At the RPBE//r2SCAN+rVV10 level, the etch step *Hf + *OH + HF(g) + H2O(g) → *Hf-F + H2O(g) + H2O(g) (HF turning OH into H2O, with H2O as the proton's relay) on aminated monoclinic HfO₂(001) with 3.8 nm⁻² of bridging NH₂ and 3.8 nm⁻² of bridging OH (1.06 nm² cell) (remark: not checked against measurements; a barrierless path may exist; other bonds change too; the path doesn't form the gaseous product; the surface is metastable, as it has a lower form) shows a barrier for the reverse step, starting from the adsorbed products of 0.87 eV. At the DD-PBE0 on HSE06 geometries level, the Zn_Sn–V_O center in rutile SnO₂ (charge +1, spin 1/2, about Cs symmetry, nucleus: Sn with 6 O at 2.06 to 2.08 Å, 4.82 Å from the atom with the most spin, mean of 2 alike) shows a net unpaired spin inside the atomic Voronoi polyhedron of 0.000 electrons. According to HSE06 ΔSCF on r2SCAN geometries, a Ga atom (neighbours O at 1.82, 1.83, 1.84 and 1.90 Å; nearest metal In at 3.28 Å) in amorphous In-Ga-Zn-O (In:Ga:Zn = 10:1:1) (defect-free, quenched sample 5) (remark: not checked against measurements; a learned potential made the glass) has an E_B(Ga 2p) − ⟨E_B(Ga 2p, defect-free film)⟩ of -0.34 eV. At the r²SCAN level, the Ti_Mo–Hᵢ center in molybdenite (MoS₂) (P6₃/mmc, #194) (2H polytype, at the measured lattice, charge -1, Cs symmetry, local vibrational mode: the 3rd highest of 3, a bend or wag of H across its bond to S) (remark: the structure may be metastable in r2SCAN) shows a harmonic vibrational frequency of 525 cm⁻¹ and a harmonic frequency with ³⁴S substituted for ³²S at a site 1.35 Å from the defect's H of 524 cm⁻¹. According to PBEsol on rescaled r2SCAN geometries, a single F atom inserted into amorphous Ta₇₅Si₂₅ (in one cell, at the highest saddle of the easiest endless path, with nearby atoms Ta 2.08, Ta 2.11, Ta 2.16, Ta 2.63 Å away, without zero-point energy) (remark: not checked against measurements; for H in metallic glasses such barriers are mostly above the measured ones; a learned potential made the glass) has an overall activation barrier per atom for permeation from F₂ in the gas phase of -0.51 eV and a diffusion energy barrier of 1.57 eV. According to HSE06 on r2SCAN geometries, an O atom (bonded to 1 Ga and 2 Zn; 2.68 Å from the defect) at interstitial H (charge -1; as H on metal; nearest metals Zn at 1.7 Å, Zn at 1.8 Å, Ga at 3.0 Å, Ga at 3.1 Å and Ga at 3.1 Å) in amorphous oxide of Ga and Zn in the atomic ratio 1:1 (remark: such values missed their lab check; a learned potential made the glass; usually not the lowest form at this charge) has a ¹⁷O QCC (C_Q) of 5.53 MHz. At the r2SCAN with semicore states level, an O atom (bonded to 3 In at 2.08 to 2.22 Å) in amorphous In-Ga-Zn-O (In:Ga:Zn = 2:1:3) (defect-free, quenched sample 5) (remark: such values missed their lab check; a learned potential made the glass) shows a ¹⁷O QCC (C_Q) of 3.50 MHz. At the r2SCAN with semicore states level, an In atom (bonded to 6 O at 2.03 to 2.54 Å) in amorphous In-Ga-Zn oxide (In:Ga:Zn = 3:2:1) (defect-free, quenched sample 7) (remark: such values missed their lab check, which had only other elements; a learned potential made the glass; the sign means little, as η is near 1) shows a ¹¹⁵In quadrupolar coupling constant C_Q of 197 MHz.